Computed values

With PBEsol on r²SCAN+rVV10 geometries, we obtain for a free-standing (110) film of 3 cation layers cut from polar orthorhombic (Pca21) HfO2 (polar axis c, bare) (remark: not checked against measurements; it may have no barrier to the lower form; only metastable) a surface formation energy (mean of both faces) of 1.90 J m⁻², a total energy relative to the bulk m-phase (P21/c) of 1503.4 meV per cation and an absolute value of the vacuum-level discontinuity across the film of 0.01 eV.

With one-shot HSE06 on r²SCAN+rVV10 orbitals and geometries, we obtain for a free-standing Hf0.5Zr0.5O2 slab (parent phase: monoclinic P21/c, orientation: (100), cation layers: 4) (Hf and Zr in alternate planes, bare) (remark: not checked against measurements) a surface formation energy (mean of both faces) of 1.71 J m⁻² and a total energy relative to the bulk m-phase (P21/c) of 732.7 meV per cation.

Calculations on a free-standing (111) slab of cubic (Fm-3m) ZrO2 with 8 cation layers (bare, held to its symmetry) with r²SCAN on r²SCAN+rVV10 geometries (remark: not checked against measurements; keeps its phase only while its symmetry is held) yield a surface formation energy (mean of both faces) of 1.03 J m⁻², a total energy relative to the bulk m-phase (P21/c) of 347.9 meV per cation and an absolute value of the vacuum-level discontinuity across the film of 0.00 eV.